[GGA-PBEsol] ordered Hf₀.₅Zr₀.₅WSi in Amm2, with the lattice vectors of HfTiW₂Si₂: computed band gap Eg = 0.00 eV
[DD-r²SCANH] C₇H₅IO₂ in P2₁: computed band gap Eg = 4.27 eV
[GGA-PBEsol] orthorhombic perovskite yttrium scandate, under uniaxial strain of +1% in the [100] direction: computed band gap Eg = 4.44 eV; vs expt.: YScO3 (amorphous): band gap = 6.0 eV (film)
[HSE06 hybrid DFT] Ag₂HgSnTe₄ in Fmm2: computed band gap Eg = 0.25 eV
[DD-PBE0+SOC] K₂CdSiTe₄ in Fmm2, biaxial ε∥ = +0.75%, (010) plane: computed band gap Eg = 1.34 eV
[r²SCAN+SOC] ordered Zr₂In₀.₅Ga₀.₅C in R-3m: computed band gap Eg = 0.00 eV
[HSE06 hybrid DFT] ordered Sn₀.₅Si₀.₅Pb₃ in Amm2: computed band gap Eg = 0.00 eV
[GW (G0W0 from r²SCAN)] KZnInCl₆ in P312: computed band gap Eg = 6.50 eV
[r2SCAN meta-GGA] Zr₄HfTaMo₂C₈ in C2/m: computed band gap Eg = 0.00 eV
[TPSSh] Mg2SiSe4 in P-3m1: computed band gap Eg = 2.18 eV
[HSE06 hybrid DFT] ordered YSi₁.₂₅Ge₀.₇₅ in C2, with the lattice vectors of Y₄Sn₃Si₅: computed band gap Eg = 0.00 eV
[r²SCANh] ordered Li₂Sn₀.₅Si₀.₅S₃ in P1, uniaxial strain ∥ [100]: +4.5%, transverse dimensions constant: computed band gap Eg = 3.41 eV
[HSE06 hybrid DFT] NbAu₂ in P6/mmm, biaxial ε∥ = -3%, (11-20) plane: computed band gap Eg = 0.00 eV
[r²SCAN+D3(BJ)] C₅H₅Cl₃Ti in P2₁/m, pressurized to 1.5 GPa: computed band gap Eg = 2.75 eV
[TPSS] InSc₃O₆ in Cm: computed band gap Eg = 3.55 eV
[HSE06 hybrid DFT] RbNaPo in P4/nmm: computed band gap Eg = 1.93 eV